Calculations on Ta on Si's site in beta-Si3N4 (space group P63/m) (charge +1, no free-carrier scattering, 1e20 defects/cm³) with PBEsol (partly with r²SCAN force constants) + T-matrix and Boltzmann transport (remark: the same calculation in r2SCAN missed its lab check on dopants that give free carriers; the defect's scattering is probably a little low; this method makes the pure crystal's conductivity far too high) yield an avg. phonon-defect scattering rate (ΔIFC only, f = 2 THz) of 1.2 ns⁻¹, an avg. phonon-defect scattering rate (ΔIFC only, f = 3 THz) of 12 ns⁻¹, an avg. phonon-defect scattering rate (ΔIFC only, f = 4 THz) of 19 ns⁻¹, an avg. phonon-defect scattering rate (ΔIFC only, f = 6 THz) of 100 ns⁻¹, an avg. phonon-defect scattering rate (ΔIFC only, f = 8 THz) of 87 ns⁻¹ and an avg. phonon-defect scattering rate (ΔIFC only, f = 12 THz) of 59 ns⁻¹.
With DFT-r2SCAN, we obtain for Al substituting for Hf in a TiN(001)/monoclinic HfO2(010)/TiN(001) stack (3.3 Å from the electrode's outer plane at interface 1, in the monoclinic HfO2, at a site bonded to 7 O, 9.4×10¹³ per cm²) (remark: one site in one model; only its sign was checked against measurements) a shift in electron barrier height (positive if the EWF increases) of 0.07 eV.
Calculations on a free-standing 0.64 nm thick (0001) film of Ru (space group P63/mmc) (3 atomic layers, with 7.9 O atoms/nm² adsorbed in an ordered layer on the top face, 300 K, current along [1-100]) with DFT-r2SCAN (remark: not checked against measurements) yield a G_ball/W (ΔEF = -0.2 eV) of 11.1 G₀/nm, a G_ball/W (ΔEF = -0.1 eV) of 11.1 G₀/nm, a G_ball/W (ΔEF = +0.1 eV) of 11.4 G₀/nm and a G_ball/W (ΔEF = +0.2 eV) of 10.3 G₀/nm.
Calculations on a substitutional Cr impurity (Cr_Mo) in cubic molybdenum (space group Im-3m) with DFT-PBEsol yield a local magnetic moment on the solute atom of 0.0 μ_B and a defect-induced magnetic moment change ΔM of 0.0 μ_B.
With PBE0-D3(BJ)/SMD//B3LYP-D4, we obtain for the aqueous oxidation of the Si-H bond of Si(OSiH3)3-H (a cluster model of silicon's native oxide) by H2O2 with HCl (3 further explicit waters, etchant at 1 mol/L, its parts already together, multistep oxidation) (remark: this method missed its lab check) a largest free energy barrier at 25 °C measured from the reactants or any preceding minimum of 111.7 kJ mol⁻¹ and a log₁₀(k_TST/s⁻¹) per bond (25 °C, [preassociated etchant] = 1 M) of -6.8.
With HSE06//r²SCAN+rVV10, we obtain for the removal of one surface atom as InCl3(g) on Cl-substituted, OH-terminated amorphous InGaZnO4 (rearranged, 5.2 OH nm⁻² replaced) (1.16 nm² cell) (remark: not checked against measurements; a rebuilt layer, which a real surface needn't reach; an upper bound; one patch of a glass that a learned potential made) a ΔE_rem (minimum over sites found, any ligands supplied by the surface) of 4.87 eV.
With r²SCAN ΔSCF, we obtain for a Ga atom (neighbours O at 1.84, 1.86, 1.87 and 1.89 Å; nearest metal Ga at 3.02 Å; 3.1 Å from the defect) at interstitial H (charge +1; as a hydroxyl; nearest metals In at 2.7 Å, Ga at 2.7 Å, In at 2.7 Å, Ga at 2.8 Å and In at 2.9 Å) in amorphous In-Ga oxide (In:Ga = 1:1) (remark: not checked against measurements; a learned potential made the glass; includes a lasting rearrangement of the glass; without the cell's charged background, about 0.2 eV higher per unit of positive charge) a Ga 2p XPS binding energy shift vs. the mean over Ga atoms in the defect-free film of 0.37 eV.
With r²SCAN ΔSCF on r²SCAN+rVV10 geometries, we obtain for a C atom (in C6H18HfN3OZn; bonded to 3 H and N; one of 6 alike) of the adsorbed product of the step Zn-O-H* + Hf(NMe2)4 → Zn-O-Hf(NMe2)3* + HNMe2 (earlier: ZnMe2 binds at O-H and loses Me as CH4, then H2O replaces the grafted group's Me with OH, releasing CH4) on α-cristobalite SiO2(101) with 4.9 single silanols per nm² (coverage 0.61 per nm²) (remark: not checked against measurements; the product may have lower forms) a C 1s binding energy shift relative to C bonded to 3 H and one N in gas-phase TDMAH of 0.56 eV, an initial-state component of the C 1s XPS chemical shift with respect to C bonded to 3 H and N in gaseous tetrakis(dimethylamido)hafnium of 0.95 eV and a part of the C 1s core-level shift arising from screening of the core hole, referenced to C bonded to 3 H and N in tetrakis(dimethylamino)hafnium vapor of -0.39 eV.